Computed values

[r2SCAN with HSE06 band edges] SiGe(110) with a Ni overlayer: electron barrier = 0.636 eV, hole barrier = 0.398 eV
[r2SCAN+rVV10 with HSE06 band edges] P6₃/mmc C(0001) contact to Cmc2₁ Zn₂PN₃(100) (remark: this method failed a lab check: a barrier's change between two metals on one substrate): electron barrier = 2.74 eV, hole barrier = 1.48 eV